Within PBE, CrMoN₂ (P-3m1, no. 164) ((11-20) plane strained biaxially by -2.25%, remaining dimensions unchanged) (remark: doubtful) is found to have a mean nearest-neighbor separation of 2.035 angstrom, a smallest first-neighbour distance of molybdenum of 2.130 angstrom and a maximum distance from Mo to its first-shell neighbors of 2.137 angstrom.
Within PBEsol, HfMoCSi (R3m, no. 160) is found to have a density of states within about 0.2 eV of the Fermi energy of 0.436 states/eV per atom and an average Fermi velocity of 3.672 10⁵ m/s.
Ru₇Co (Pmmm, no. 47) (biaxial ε∥ = +0.8%, (001) plane) was studied in PBE, where its magnetic moment per atom equals 0.15 Bohr magnetons per atom.
CdGa2As2 (Cmmm) (at 2 GPa) was studied in r2SCAN+D3(BJ) (remark: doubtful), where its density of states within about 0.2 eV of the Fermi energy equals 0.368 states/eV per atom.